compound  space group  system  method  remark  result
polar orthorhombic (Pca21) Hf0.5Zr0.5O2 with C on 3.12% of the cation sites  -  stress-free, one quasi-random Zr16Hf15CO64 cell, lowest unconstrained path found for polarization reversal in 32 formula units  HSE06 on r2SCAN+rVV10 geometries  not checked against measurements  polarization switching barrier 62.5 meV per formula unit
potassium  Cmcm  c > b > a  RPBE + Boltzmann transport with electron-phonon scattering  the same calculation in r2SCAN missed its lab check on Hall coefficients for a constant mean free path; in the main functional it relaxed into a higher symmetry  normal Hall coefficient at 295 K (low field along a, negative for n-type conduction) -5.05 ×10⁻¹⁰ m³/C; weak-field ordinary Hall coefficient at 295 K with the magnetic field along the b axis -5.05 ×10⁻¹⁰ m³/C; normal Hall coefficient at 295 K in a weak magnetic field parallel to c (negative for n-type conduction) -5.04 ×10⁻¹⁰ m³/C; ordinary Hall coefficient R0 in the weak-field limit at 295 K, averaged over directions (negative for electron-like carriers) -5.05 ×10⁻¹⁰ m³/C; phonon-limited μH at 295 K (from directional averages) 74 cm²/Vs
interstitial H in amorphous In-Ga-Zn oxide (In:Ga:Zn = 1:4:1)  -  174-atom sample no. 8  DD-PBE0  a learned potential made the glass; not checked against measurements  thermodynamic transition level (+1/-1) below EC (most favorable site per charge state, only hydride configurations at q = -1) -0.08 eV; (+1/-1) charge transition level below the conduction band minimum, between the most stable site of each charge state 0.18 eV
CCHCHCHC adsorbed on Ir(111)  -  -  optB88-vdW//rev-vdW-DF2  the same calculation in rev-vdW-DF2 missed its lab check  formation energy referenced to gas-phase CH4 and H2 4.48 eV
gaseous TaCl3(OMe)⁻  -  singlet, anion of: trichloro(methoxo)tantalum  PBE0-D3(BJ)//ωB97X-D3(BJ)  -  E(triplet) − E(singlet) 0.11 eV
reaction Cu(C2H5)* + H* → Cu* + C2H6* on Al-terminated θ-CuAl2(001)  -  -  harmonic transition-state theory on RPBE//rev-vdW-DF2  a lower minimum lies just before the saddle  log10 of the forward rate constant in s⁻¹ at 200 °C, per site at unit coverages 5.1; log10 of the forward rate constant in s⁻¹ at 300 °C, per site at unit coverages 6.4; log10 of the forward rate constant in s⁻¹ at 400 °C, per site at unit coverages 7.3
gas-phase reaction Rh(acac)(cod) → Rh(acac) + cod  -  acac: acetylacetonato, cod: 1,5-cyclooctadiene  a collision-limit estimate on PBE0-D3(BJ)  not checked against measurements; a ground state's spin is unsure  upper bound on log10(k∞/s⁻¹) at 200 °C -19.9; upper bound on log10(k∞/s⁻¹) at 300 °C -12.8; upper bound on log10(k∞/s⁻¹) at 400 °C -7.8
w-aluminum nitride  -  nearest-neighbor Si_Al–Ge_Al pair, q = 0, point group Cs  HSE06 at r2SCAN's lattice  -  ⟨d(Si–N)⟩ over 2 N neighbors of the defect Si 1.736 Å